At the r²SCAN+rVV10 level, ordered LiTa1.75Nb1.25O8 [P1] (remark: doubtful) shows an electron band mass of 3.84 mₑ. According to DFT-HSE06, BiSO3F [P2_1/m] has an electron band mass of 0.66 mₑ. According to DFT-PBEsol, BaSrSO [I-4m2] has an electron band mass of 0.46 mₑ. At the DFT-PBEsol level, LaPtSbO6 [P312] (remark: doubtful) shows an electron band mass of 1.53 mₑ. According to MGGAC, MgZnGaPN4 [Pc] has an electron band mass of 0.33 mₑ. At the DFT-r2SCAN level, Pb4Sn2S2Te3Se [Amm2] shows an electron band mass of 0.56 mₑ. At the DFT-r2SCAN level, InSb3Se6 [P2_1/m] shows an electron band mass of 0.27 mₑ. At the optB88-vdW level, BaAgBiS3 [P2_1/m] shows an electron band mass of 0.37 mₑ. According to r²SCAN+D3(BJ), ordered CaAl0.5Ga0.5AsO [Cm] has an electron band mass of 0.30 mₑ. According to r²SCAN+D3(BJ), ordered Cd0.25Hg0.75O [Pm] has an electron band mass of 1.34 mₑ. At the HLE16 level, ordered Al2Se2.5S0.5 [Cm] shows an electron band mass of 0.35 mₑ. At the LAK level, Li2TaO3 [C2/m] shows an electron band mass of 1.80 mₑ. At the HISS level, ordered In0.6Ga0.4P0.6Sb0.4 [Cm] shows an electron band mass of 0.08 mₑ. At the MGGAC level, Sr2MgV2O8 [R-3m] shows an electron band mass of 2.20 mₑ. At the DFT-r2SCAN level, chalcopyrite cadmium silicon diarsenide shows an electron band mass of 0.08 mₑ. At the DFT-PBEsol level, Te3SeO8 [C2] (remark: doubtful) shows an electron band mass of 0.92 mₑ. At the rev-vdW-DF2 level, Ge2O3 [R-3] shows an electron band mass of 1.34 mₑ. At the DFT-PBEsol level, KAlSeS [C2] shows an electron band mass of 0.29 mₑ. At the DFT-PBEsol level, Hf2Pt2AlSb [I-42d] shows an electron band mass of 0.73 mₑ. According to r²SCAN+D3(BJ), a two-dimensional structure of CaS2C2O6F6 [R-3] (2 layers) has an electron band mass of 0.69 mₑ. According to rVV10, a two-dimensional structure of CuAsF5 [C2/c] (1 layer) (remark: not the ground state; doubtful) has an electron band mass of 2.47 mₑ. According to DFT (LDA), In6AlGa3P10 [C2] has an electron band mass of 0.07 mₑ. At the DFT-r2SCAN level, ordered AgIn0.5Ga0.5Se0.5Te1.5 [P1] shows an electron band mass of 0.07 mₑ. According to DFT-r2SCAN, Bi8O8TeS3 [C2/m] has an electron band mass of 0.20 mₑ. At the DFT-PBEsol level, scandium orthoarsenate [P2_1/c] shows an electron band mass of 0.51 mₑ. At the PBEsol+D3(BJ) level, ordered Mg0.25Hg0.25Zn0.25Cd0.25S [Cm] shows an electron band mass of 0.12 mₑ. At the DFT-r2SCAN level, BiSbSi3S9 [P63] shows an electron band mass of 0.86 mₑ. According to r²SCAN+rVV10, Cu2SnCl6 [R-3] has an electron band mass of 0.43 mₑ. At the r²SCAN+D3(BJ) level, BiSb3Te6 [Pm] shows an electron band mass of 0.12 mₑ. At the DFT-PBEsol level, ordered Cd0.75Hg0.25S0.75Se0.25 [Cm] shows an electron band mass of 0.06 mₑ. At the DFT-PBEsol level, Yb2NbAsO8 [I-4m2] shows an electron band mass of 0.63 mₑ. According to TPSS, Ca4GeTe4S [I4] has an electron band mass of 0.43 mₑ.